DFT results

BiHf$_5$N$_4$ (#12)
functional: PET-OMat-S (machine-learned potential)
G$_H$: 49.98 GPa
Young's modulus (Voigt–Reuss–Hill average): 136.3 GPa
Hill-averaged Poisson ratio: 0.364
isotropic aggregate V$_P$: 4.426 km s⁻¹
transverse acoustic velocity v$_T$ in polycrystalline form: 2.048 km s⁻¹
θ$_D$ from elastic constants: 271.8 K

CdCr$_2$VO$_6$ (#146)
functional: PBEsol+DMFT
largest paramagnetic-state d-shell local moment at long times: 2.913 μB
maximum short-time (τ = 0) d-shell moment: 3.059 μB